Calculated properties

crystal & space group & method & remark & energy of mixing from Fe2CoNi and Fe2CoPd in the Pmma structure [meV/atom] \\
\hline
Co$_{4}$Fe$_{8}$Ni$_{3}$Pd & Pmm2, no. 25 & optB88-vdW & doubtful: it includes the strain energy of another functional's geometry & 16.40 \\